Calculated properties

bare (110)-oriented tungsten surface, surface W atom (bonded to 10 W, and to 2 C and Co of the adsorbate; 0.1 Å below the adsorbate-free surface's top heavy atom) beside intact adsorbed CoCp(CO)2, at a coverage of 0.88/nm²
functional: r²SCAN on r²SCAN+rVV10 geometries
remark: at best metastable, as a reacted form is lower
Bader charge of W (ground state): 0.40 e
Bader charge of W (with the core hole, counting its charge): -0.18 e